| formula | symmetry | case | functional | remark | result |
|---|---|---|---|---|---|
| HfO2/SiO2 on Si(001) | - | Si atom (bonded to 1 H at 1.73 Å and 4 Si at 2.33 to 2.52 Å; bonded to the added H; 7.4 Å into the Si from the Si/SiO2 interface at the channel's upper face) at interstitial H (charge -1; 7.4 Å into the Si from the Si/SiO2 interface at the channel's lower face) in a stack | HSE06 ΔSCF | atoms' shifts narrowly missed their lab check; one small model of the interface; the frozen core made Si's shifts 12% too large in test molecules | core-level Si 2p binding-energy shift (relative to the mean line inside the Si without the defect) -0.44 eV |
| gas-phase dissociation WF5(NEt2)⁺ → WF5⁺ + NEt2 | - | - | ωB97M-V//ωB97X-D3(BJ) | not checked against measurements; the ion is at best metastable | dissociation energy at 0 K 3.17 eV |
| Mo | Im-3m | Nb on Mo's site at the 1/2⟨111⟩ 71° mixed dislocation, Burgers vector 1/2⟨111⟩, line along ⟨111⟩, glide plane (110), one defect per 8.1 Å of line | PBEsol | - | distance from Nb to its nearest atom (at the core) 2.71 Å; Löwdin charge of Nb (at the core) 0.09 e; distance of its best site from the core's centre 2.4 Å; excess Voronoi volume of its best site in the clean core 12.4 % |
| amorphous mixed oxide of indium, gallium and zinc in the atomic proportions 3:1:2 | - | O atom (bonded to 1 In and 2 Zn; 3.93 Å from the defect) at an O vacancy holding two H (charge 0; as two H on metals; the missing O was bonded to 4 In; nearest metals In at 1.9 Å, In at 2.2 Å, In at 2.4 Å, In at 2.4 Å and Ga at 3.4 Å) | LAK on r2SCAN geometries | such values missed their lab check; a learned potential made the glass | quadrupole coupling C_Q of ¹⁷O 3.92 MHz |